First-principles data

G0W0@ωB97X-D3(BJ)//ωB97X-D3(BJ) predicts that gaseous In(C5Me5) (name: (pentamethylcyclopentadienyl)indium) has a binding energy of occupied level 1, counted from the highest, with levels of like energy grouped of 7.5 eV.
G0W0@ωB97X-D3(BJ)//ωB97X-D3(BJ) gives gaseous LaCl2(OiPr) (name: dichloro(isopropoxo)lanthanum) (remark: not checked against measurements) a binding energy of occupied level 1, counted from the highest, with levels of like energy grouped of 10.3 eV, a binding energy of occupied level 2, counted from the highest, with levels of like energy grouped of 10.9 eV, a binding energy of occupied level 3, counted from the highest, with levels of like energy grouped of 11.1 eV, a binding energy of occupied level 4, counted from the highest, with levels of like energy grouped of 11.2 eV, a binding energy of occupied level 5, counted from the highest, with levels of like energy grouped of 11.5 eV and a binding energy of occupied level 6, counted from the highest, with levels of like energy grouped of 11.7 eV.
G0W0@ωB97X-D3(BJ)//ωB97X-D3(BJ) predicts that gaseous Ta(vinyl)Cl4 (name: tetrachloro(vinyl)tantalum) (remark: not checked against measurements) has a binding energy of occupied level 1, counted from the highest, with levels of like energy grouped of 10.6 eV, a binding energy of occupied level 2, counted from the highest, with levels of like energy grouped of 11.2 eV, a binding energy of occupied level 3, counted from the highest, with levels of like energy grouped of 11.7 eV, a binding energy of occupied level 4, counted from the highest, with levels of like energy grouped of 12.0 eV, a binding energy of occupied level 5, counted from the highest, with levels of like energy grouped of 12.5 eV and a binding energy of occupied level 6, counted from the highest, with levels of like energy grouped of 12.7 eV.
G0W0@ωB97X-D3(BJ)//ωB97X-D3(BJ) predicts that gaseous ZrCl3(hmds) (name: (bis(trimethylsilyl)amido)trichlorozirconium) (remark: not checked against measurements) has a binding energy of occupied level 1, counted from the highest, with levels of like energy grouped of 9.8 eV, a binding energy of occupied level 2, counted from the highest, with levels of like energy grouped of 10.7 eV, a binding energy of occupied level 3, counted from the highest, with levels of like energy grouped of 11.1 eV, a binding energy of occupied level 4, counted from the highest, with levels of like energy grouped of 11.2 eV, a binding energy of occupied level 5, counted from the highest, with levels of like energy grouped of 11.4 eV and a binding energy of occupied level 6, counted from the highest, with levels of like energy grouped of 11.6 eV.
G0W0@ωB97X-D3(BJ)//ωB97X-D3(BJ) predicts that gaseous In(NH3) (name: ammineindium) (remark: not checked against measurements) has a binding energy of occupied level 1, counted from the highest, with levels of like energy grouped of 4.7 eV, a binding energy of occupied level 2, counted from the highest, with levels of like energy grouped of 9.1 eV, a binding energy of occupied level 3, counted from the highest, with levels of like energy grouped of 9.7 eV, a binding energy of occupied level 4, counted from the highest, with levels of like energy grouped of 12.8 eV, a binding energy of occupied level 5, counted from the highest, with levels of like energy grouped of 17.6 eV and a binding energy of occupied level 6, counted from the highest, with levels of like energy grouped of 23.2 eV.
G0W0@ωB97X-D3(BJ)//ωB97X-D3(BJ) gives gaseous SnCl3(OMe) (name: trichloro(methoxo)tin) a binding energy of occupied level 1, counted from the highest, with levels of like energy grouped of 11.3 eV.
G0W0@ωB97X-D3(BJ)//ωB97X-D3(BJ) predicts that gaseous Mo(CO)3(PF3) (name: tricarbonyl(trifluorophosphine)molybdenum) (remark: not checked against measurements) has a binding energy of occupied level 1, counted from the highest, with levels of like energy grouped of 8.3 eV, a binding energy of occupied level 2, counted from the highest, with levels of like energy grouped of 8.5 eV, a binding energy of occupied level 3, counted from the highest, with levels of like energy grouped of 12.4 eV, a binding energy of occupied level 4, counted from the highest, with levels of like energy grouped of 14.5 eV, a binding energy of occupied level 5, counted from the highest, with levels of like energy grouped of 15.1 eV and a binding energy of occupied level 6, counted from the highest, with levels of like energy grouped of 15.5 eV.
G0W0@ωB97X-D3(BJ)//ωB97X-D3(BJ) predicts that gaseous Hf(SH)2 (name: bis(sulfanyl)hafnium) (remark: not checked against measurements) has a binding energy of occupied level 1, counted from the highest, with levels of like energy grouped of 7.4 eV, a binding energy of occupied level 2, counted from the highest, with levels of like energy grouped of 10.1 eV, a binding energy of occupied level 3, counted from the highest, with levels of like energy grouped of 10.5 eV, a binding energy of occupied level 4, counted from the highest, with levels of like energy grouped of 10.5 eV, a binding energy of occupied level 5, counted from the highest, with levels of like energy grouped of 11.9 eV and a binding energy of occupied level 6, counted from the highest, with levels of like energy grouped of 14.2 eV.